Simulation summary

Ga-on-Si substitution near the Si3N4/polar GaN interfaces (2.6 Å into the amorphous Si3N4 from interface 1, the Ga face, (0001), of GaN against Si3N4, at a site bonded to 4 N, Fermi level at the VBM of GaN, against α-Ga and Si) was studied in r2SCAN meta-GGA (remark: one site in one model; the defect moves or rebonds away from this site; not checked against measurements), where its formation energy for a defect charge of 0 equals 3.70 eV and its formation energy for a defect charge of -1 equals 4.04 eV.